[r²SCAN+rVV10//rev-vdW-DF2] reaction Mo(N(CH3)2)4(g) + 4 N2H4(g) → Mo(s) + 8 HCN(g) + 16 H2(g) + 2 N2(g) (remark: this method missed its lab check, putting depositions too far uphill): electronic reaction energy = 14.23 eV, reaction free energy with each gas at 1 bar (200 °C) = -3.27 eV, reaction free energy with each gas at 1 bar (300 °C) = -6.08 eV, reaction free energy with each gas at 1 bar (400 °C) = -8.93 eV
[hybrid DFT (HSE06)] V_O–H complex near the Si(001)/HfO2 interface, 2.7 Å into the amorphous HfO2 from interface 1, the upper (001) face of Si against HfO2 (remark: one site in one model): net spin moment (charge state +1) = 0.00 μB, length of the H atom's shortest bond, to Hf (charge state +1) = 2.121 Å, intrinsic atomic orbital (IAO) charge of the H atom (charge state +1) = -0.33 e
[r²SCAN ΔSCF on r²SCAN+rVV10 geometries] bare C54-phase TiSi2(001), O atom (in C6MoO5; bonded to C, and to Ti of the surface) of reacted Mo(CO)6 (split into C6MoO5 (on Si and Ti) and O (on Si and Ti)), coverage 0.64 per nm² (remark: its lab check passed, but had no case like this; the thin slab distorts; the surface is metastable, as it has a lower form; other products may be lower): core-level O 1s binding energy (from the Fermi level, calibrated to one measured line) = 533.16 eV
[r²SCAN on HSE06 geometries] zinc-blende SiGe, Y_Si, an ordered alloy, charge 0, spin 1/2, about Cs symmetry, nucleus: Ge with 4 Si at 2.40 to 2.42 Å, 3.24 Å from the atom with the most spin (remark: sensitive to the k-mesh): net spin on the atom (in its Voronoi cell) = 0.019 electrons
[binary-encounter-Bethe (BEB) theory on G0W0 levels//ωB97X-D3(BJ)] gaseous Mg(EtCp)2, name: bis(ethylcyclopentadienyl)magnesium (remark: not checked against measurements): total electron-impact ionization cross section at 50 eV = 37.2 Å², total electron-impact ionization cross section at 70 eV = 38.8 Å², total electron-impact ionization cross section at 100 eV = 37.2 Å², total electron-impact ionization cross section at 200 eV = 28.9 Å², total electron-impact ionization cross section at 500 eV = 16.7 Å², total electron-impact ionization cross section at 1000 eV = 10.1 Å²
[PBEsol ΔSCF on r²SCAN+rVV10 geometries] bare m-ZrO2(-111) surface, Cl atom (in Cl5W; bonded to W; Cl-W 2.27 Å; one of 2 alike) of reacted WCl6 (split into Cl5W (on O and Zr) and Cl (on Zr)), coverage 0.75 per nm² (remark: not checked against measurements; other products may be lower; less sure, as electrons probably drifted into a level that the hole pulls down): core-level Cl 2p3/2 binding-energy shift (relative to Cl bonded to W in gaseous WCl6) = -1.11 eV
[PBEsol ΔSCF on r²SCAN+rVV10 geometries] α-cristobalite-type SiO2(101) with a surface chlorine concentration of 4.9 × 10¹⁸ atoms m⁻², O atom (in O3; bonded to 2 O) of reacted O3 (turned into ClO3 (with Cl from the slab, on Si)), coverage 0.61 per nm² (remark: its lab check passed, but had no case like this; other products may be lower; less sure, as electrons probably drifted into a level that the hole pulls down): core-level O 1s binding energy (from the vacuum level of the adsorbate-free surface, calibrated to one measured line) = 541.67 eV, core-level O 1s binding-energy shift (relative to the substrate's own line) = 3.27 eV
[hybrid DFT (HSE06)] HfZrO4 [Pc], Mg on Hf's site next to interstitial H, net spin 1 μB at charge +2 and 0 μB at charge +1, in a metastable form at charge +1 (remark: such values missed their lab check): effective phonon energy (charge +2, along the +2/+1 configuration coordinate) = 30 meV, relaxation energy (charge +1, from the geometry of charge +2) = 1.37 eV, Huang Rhys factor (charge +1, from the geometry of charge +2) = 36, effective phonon energy (charge +1, along the +2/+1 configuration coordinate) = 33 meV, emission width at 0 K (electron capture at charge +2) = 0.56 eV
[LAK on r²SCAN geometries] amorphous multicomponent oxide with In, Ga and Zn cations in a mole ratio of 1:2:1, O atom (bonded to 2 In and 2 Zn; 2.87 Å from the defect) at an O vacancy holding two H (charge 0; as two H on metals; the missing O was bonded to 2 Ga and 1 Zn; nearest metals Zn at 1.7 Å, Ga at 1.9 Å, Ga at 2.1 Å, Ga at 3.1 Å and Zn at 3.3 Å) (remark: such values missed their lab check; a learned potential made the glass): quadrupole coupling C_Q of ¹⁷O = 3.86 MHz
[DFT (r2SCAN)] Cu diffusion along the coincidence interface of Ir(111) with Ti-terminated TiN(111), matched at 16:13 surface cells, rotated by 13.9°, TiN strained by 0.8% and 0.8% (remark: this method missed its lab check; an idealized interface): energy of the substitutional Cu above the most stable state of Cu there = 0.00 eV
[r²SCAN+rVV10] amorphous La2Si2O7, reaction Si-O + CH3OH → Si-OCH3 + H-O of one molecule with one Si-O bond, at one 1.62 Å bond picked for a low transition state, with the attacked Si bonded to 4 O, and the leaving O to 1 Si and 2 La at angles of 85° and 125° to the bond, with the molecule beside it, before it reacts (remark: a learned potential made the glass; other bonds change too): distance from the attacked Si to the leaving O = 1.62 Å, distance from the attacked Si to the molecule's O = 3.62 Å, distance from the molecule's O to the transferred H = 1.01 Å, distance from the leaving O to the transferred H = 4.96 Å
[DFT (r2SCAN)] 4H-SiC [P63mc], Ge on Si's site next to O on C's site, 4H polytype, charge +2, on the C site with 4 Si at 1.88 to 1.90 Å and the Si site with 4 C at 1.89 to 1.90 Å, atom: C with 3 Si at 1.88 to 1.92 Å and 1 Ge at 1.90 Å, 1.9 Å from the defect: Bader charge of C (ground state) = -2.40 e, change in the Bader charge of C (from the perfect crystal) = 0.37 e